r2SCAN run on orthorhombic V3SiC in Cmcm, #63 finished: mean V Bader volume = 9.8 Å^3, mean Si Bader volume = 17.3 Å^3, mean C Bader volume = 10.6 Å^3
r2SCAN+rVV10 run on triclinic C5H6AgClN4O6 in P-1, #2 finished: mean Ag Bader volume = 21.1 Å^3, mean C Bader volume = 7.9 Å^3, mean O Bader volume = 16.4 Å^3, mean N Bader volume = 12.5 Å^3, mean H Bader volume = 3.6 Å^3, mean Cl Bader volume = 5.4 Å^3
r2SCAN run on monoclinic VCuTe2 in P2_1/m, #11 finished: mean Cu Bader volume = 14.8 Å^3, mean V Bader volume = 12.2 Å^3, mean Te Bader volume = 32.6 Å^3
r2SCAN+U run on tetragonal KMnCl3 (potassium manganese chloride) in P4/mbm, #127 finished: mean K Bader volume = 22.0 Å^3, mean Mn Bader volume = 11.3 Å^3, mean Cl Bader volume = 30.7 Å^3
r2SCAN run on orthorhombic NpCm2N4 in Pbam, #55 finished: mean Np Bader volume = 15.0 Å^3, mean Bader volume per curium atom = 17.5 Å^3, mean N Bader volume = 13.4 Å^3
r2SCAN run on LiDyGe in P-62m finished: mean Li Bader volume = 3.6 Å^3, mean Dy Bader volume = 19.1 Å^3, mean Ge Bader volume = 38.0 Å^3
r2SCAN run on rhombohedral Mo6SnS8 in R-3, #148 finished: mean Sn Bader volume = 22.4 Å^3, mean Mo Bader volume = 13.2 Å^3, mean S Bader volume = 22.7 Å^3
r2SCAN run on monoclinic RhAg3Cl6 in P2_1/c, #14 finished: mean Ag Bader volume = 19.4 Å^3, mean Rh Bader volume = 13.3 Å^3, mean Cl Bader volume = 23.6 Å^3